Simulation summary

1. TiWS₂Te₂ (P-6m2, no. 187), uniaxially strained by -1% along [11-20]: PBEsol+DMFT largest screened d-shell local moment in the paramagnetic phase 0.148 μ_B, maximum equal-time d-shell moment 1.452 μ_B, quasi-particle mass in units of the bare band mass 1.096
2. Bi2S2BrI (Pmm2): SG4 theoretical band-gap energy 1.45 eV
3. Cu₃Ni₃Sn₂ (Fmmm, no. 69): HSE06 ΔHf -0.09 eV/atom
4. Ag2ZnSiSeS3 (P1): r2SCAN volume per atom 21.5 A^3/atom
5. Al₂NP (P3m1, no. 156), biaxially strained by +1% in the (0001) plane, cell otherwise fixed: vdW-DF2 ΔE vs. the undeformed cell 2.224 meV atom⁻¹, average of the two in-plane principal stresses (tension taken as positive) 2.283 GPa
6. 6H-SiC (P63mc), +3% biaxial strain in the (11-20) plane: r2SCAN+D3(BJ) lowest zone-centre optic mode frequency (negative when imaginary) 143.2 1/cm, mean high-frequency relative permittivity 6.749, directionally averaged long-wavelength refractive index 2.598; vs experimental value: unstrained SiC (6H, P63mc): electronic permittivity = 6.7 (300 K), refractive index = 2.7
7. MgCd3Te4 (Pmm2): LDA theoretical band-gap energy 0.80 eV
8. Li₃NbS₃Te (R3m, no. 160): r2SCAN lattice parameter a 9.027 Å, lattice parameter c 10.04 Å, density 2.372 g/cc, mean nearest-neighbour distance 2.390 Å
9. AgGaAl₅ (P4/mmm, no. 123): r2SCAN (remark: doubtful) average DOS within approximately ±0.2 eV of the Fermi level 0.366 states/eV per atom
10. Hg₇Se₂Te₅ (R3m, no. 160): PBEsol ΔHf -0.15 eV/atom
11. Zr₂MoAu (Fm-3m, no. 225): PBEsol ρ(300 K) 20.4 μΩ·cm
12. Ti₃S₂Se₄ (P-3m1, no. 164), at the lattice parameters of Ge₃S₂Se₄: rVV10 average DOS within approximately ±0.2 eV of the Fermi level 0.335 states/eV per atom
13. GaAl₂Sb₃ (I-4m2, no. 119), under an applied pressure of 0.5 GPa: PBEsol+D3(BJ) theoretical band-gap energy 0.72 eV
14. LaSeO (I4/mmm, no. 139): PET-OMAD-S+D3(BJ) (machine-learned potential) (remark: without LO-TO splitting) top zone-centre optical mode 408 1/cm
15. SnZnS₂ (P3m1, no. 156): PET-MAD-S 1.6 (machine-learned potential) volume per atom 23.0 A^3/atom
16. Ir₃Si (I4/mcm, no. 140): MS-PBEl average DOS within approximately ±0.2 eV of the Fermi level 0.535 states/eV per atom
17. FeNi₃ (I4/mmm, no. 139): SevenNet-l3i5 (machine-learned potential) ΔHf -0.08 eV/atom
18. gamma TiAl, [001]–[110] shear strain: +3.6%: PBEsol (remark: without LO-TO splitting) top zone-centre optical mode 321 1/cm
19. PtGaAgZn (P4mm, no. 99): PET-MAD-S 1.6 (machine-learned potential) (remark: without LO-TO splitting) top zone-centre optical mode 187 1/cm
20. La2AlSi2 (Immm), on the lattice of La2InSi2: r2SCAN ρ(300 K) 80.5 μΩ·cm
21. cubic ZnS, -0.5% biaxial strain parallel to (111): PBEsol+D3 ΔE vs. the undeformed cell 0.648 meV atom⁻¹, average of the two in-plane principal stresses (tension taken as positive) -0.863 GPa
22. HfZrCS (P-6m2, no. 187): PBEsol elastic stiffness constant C33 344.4 GPa, elastic stiffness constant C44 159.1 GPa, Poisson's ratio νH in the Hill approximation 0.215, isotropic aggregate VP 6.380 km s⁻¹, speed of sound (shear waves, polycrystal) 3.843 km s⁻¹, Debye temperature from elastic constants 515.9 K
23. YGa₂Si₂ (P-3m1, no. 164): PET-OMat-S (machine-learned potential) lowest zone-centre optic mode frequency (negative when imaginary) 96.97 1/cm
24. SnSi₆C (P3m1, no. 156), under an applied pressure of 15 GPa: LDA volume per atom 16.3 A^3/atom